Simulation summary

According to PBEsol on r²SCAN+rVV10 geometries, a zero-bias MIM junction of FE Hf0.5Zr0.5O2(001) (Pca2_1) with Mo(110) on both sides (8 cation planes thick, ordered alloy, bcc Mo strained to fit the film, single domain, polarization counted from cubic fluorite, with Si in place of all the outermost cations at its top interface) (remark: not checked against measurements; an interface reacted) has a difference between the polarities in the two interfaces' mean electron barrier (polarized up minus down) of -0.32 eV. At the TASK on r²SCAN+rVV10 geometries level, a zero-bias junction of FE Hf0.5Zr0.5O2(001) (Pca2_1) with Ta-terminated TaN(111) on both sides (8 cation planes thick, ordered alloy, rock-salt TaN strained to fit the film, abrupt single-domain model, polarization counted from cubic fluorite, with 1/2 N added for each outermost cation at its top interface) (remark: not checked against measurements; an electrode reconstructed) shows a difference between the polarities in the two interfaces' mean electron barrier (polarized up minus down) of -0.43 eV. According to LDA on r²SCAN+rVV10 geometries, a shorted capacitor of polar (Pca21) HfO2 (001) between W(110) electrodes (8 cation planes thick, bcc W strained to fit the film, abrupt single-domain model, polarization counted from cubic fluorite, with 1 O removed for each outermost cation at its top interface) (remark: not checked against measurements) has a difference between the polarities in the two interfaces' mean electron barrier (polarized up minus down) of -0.75 eV and an energy difference between the polarities (polarized up minus down) of 0.47 J/m². At the RPBE on r²SCAN+rVV10 geometries level, FE Hf0.5Zr0.5O2(111) (Pca2_1) between (111)-oriented platinum plates with no voltage across them (6 cation planes thick, ordered alloy, fcc Pt strained to fit the film, abrupt single-domain model, polarization counted from cubic fluorite, with 1/2 O added and 1/2 H added for each outermost cation at its top interface) (remark: not checked against measurements; an electrode reconstructed) shows a difference between the polarities in the two interfaces' mean electron barrier (polarized up minus down) of -0.02 eV and an energy difference between the polarities (polarized up minus down) of -0.17 J/m².